crystal & space group & functional & volume per atom [Å³ per atom] \\
\hline
Zr3AlO & No. 63 & HSE12s & 17.0 \\
PtN2 & Pa-3 & PET-MAD-S 1.6 (machine-learned potential) & 9.4 \\
MgZn2In2O6 & No. 8 & r2SCAN+D4 & 12.6 \\
SrPtGe & No. 198 & PET-MAD-S 1.6 (machine-learned potential) & 24.4 \\